PBEsol on HSE06 bands with spin–orbit coupling run on Al2CO in I-42d finished: electron mobility (directional average, 300 K) = 379.9 cm²/Vs, μn (⊥ c, T = 300 K) = 388.0 cm²/Vs, electron mobility along the c axis at 300 K = 363.7 cm²/Vs, one-third of the trace of the hole mobility tensor at 300 K = 25.62 cm²/Vs, hole mobility in the ab plane at 300 K = 21.80 cm²/Vs, hole mobility along the c axis at 300 K = 33.27 cm²/Vs
r2SCAN+D3(BJ) run on Zr2TiS3H3Br3 in Cm, monoclinic finished: computed smallest valence-to-conduction band gap at the same k-point = 1.813 eV